First-principles data

Task: estimate the DFT (PBEsol) result for Nb2V2CN3 (space group P3m1, No. 156) (remark: without LO-TO splitting).
Answer: highest-frequency Γ mode without LO–TO splitting 737 cm⁻¹

Q: What does v2-sregTM give for the (110) surface of Ta4Ru3Al (space group P4/mmm) (10.6 Å film)?
A: The work function φ is 4.52 eV.